Simulation summary

## Au2InSn (space group P4/mmm), on the lattice of Au2AgSn
hybrid DFT (HSE06) results
remark: doubtful
⟨v_F⟩: 10.13 10⁵ m/s

## Ba₂Mg₂AgAu₃Zn₂ (space group #5)
DFT (r2SCAN) results
mean distance d_avg of the 8 nearest atoms from the Ba site: 3.397 Å